Computed values

When SnWSe₄ (P2/m) is calculated with revTPSS (remark: doubtful: it includes the strain energy of another functional's geometry), the enthalpy of formation is -0.29 eV/atom.
We ran MVS on TaW3Cu2 (Cmmm) (+3% uniaxial strain along [010]) and found that its density of states within about 0.2 eV of the Fermi energy is 0.708 states/eV per atom.
When YbAu₂ (Fd3̄m) is calculated with TPSS (remark: doubtful: it includes the strain energy of another functional's geometry), the enthalpy of formation is -0.71 eV/atom.
We ran GGA-PBEsol on Mg₂Sn₂S₃Se (R3̄m) and found that its density of states within about 0.2 eV of the Fermi energy is 0.056 states/eV per atom.
We ran PBEsol+U on NaCoRhF₆ (P312) (in the unit cell of AgCoRhF₆) and found that its magnetization M is 0.33 μ_B/atom.
We ran mBEEF on RhCo₃Ni₂Cu₆ (I4/mmm) and found that its magnetization M is 0.67 μ_B/atom.
When Rb₂PdS₂ (Cmc2₁) is calculated with PBE0, the computed Eg (direct) is 3.406 eV.
When Fe₃CoAl₄ (P4/mmm) is calculated with rMS-RPBEl, the magnetization M is 0.22 μ_B/atom.
We ran SevenNet-l3i5 (machine-learned potential) on TiMo₄ (C2/m) and found that its volume is 15.9 Å³ per atom.
When In₄CdS₃ (P2/c) is calculated with PET-OMAD-S (machine-learned potential), the incompressibility is 51 GPa.
We ran HSE06+D3(BJ) on Cu₂Al₂Se₃Te (Pm) (remark: doubtful: it includes the strain energy of another functional's geometry) and found that its enthalpy of formation is -0.46 eV/atom.
When Ti₃TaSe₈ (P3̄m1) is calculated with rev-vdW-DF2, the enthalpy of formation is -1.07 eV/atom.
When YSb₂O₄Cl (P4/mmm) is calculated with HSE, the volume is 15.5 Å³ per atom.
We ran DD-PBE0 on Na₃AlF₆ (I4/mmm) (under 5 GPa pressure) and found that its computed Eg (direct) is 12.01 eV.
We ran GGA-PBEsol on Rh₄AuMg₃ (I4/mmm) and found that its volume is 14.7 Å³ per atom.
We ran HSE on MgCu₂SiSSe₃ (Cm) (+1.6% biaxial (001) strain at constant perpendicular cell length) and found that its mean NN distance is 2.303 angstrom, its shortest bond length from Cu to its first coordination sphere is 2.334 angstrom and its distance from copper to the furthest atom in its first coordination sphere is 2.480 angstrom.